First-principles data

Hf3SnS8 [R-3m]
functional: PBEsol
alloy formation enthalpy from the Fd-3m parent compounds SnS2 and HfS2: 46.89 meV/atom